Calculated properties

hydrogen-terminated germanium (111) with one Ge-H bond per top-layer atom, etch step (*Ge)SiH(OH)2 + HF(g) → *GeH + SiHF(OH)2(g) (HF breaking the last Si-Ge back bond), computational cell spanning 1.25 nm² in the surface plane by transition-state theory on HSE06-D3(BJ)//r2SCAN+rVV10 with a CCSD(T) cluster correction (remark: r2SCAN+rVV10 missed its lab check on barriers) -> log10 of the reaction rate per free site in s⁻¹ from the gas phase at 1 Torr and 25 °C -19.4, log10 of the reaction rate per free site in s⁻¹ from the gas phase at 1 Torr and 250 °C -10.0, log10 of the reaction rate per free site in s⁻¹ from the gas phase at 1 Torr and 600 °C -4.9, log10 of the rate constant in s⁻¹ for reaction from the adsorbed state at 25 °C -15.0, log10 of the rate constant in s⁻¹ for reaction from the adsorbed state at 250 °C -3.1, log10 of the rate constant in s⁻¹ for reaction from the adsorbed state at 600 °C 3.2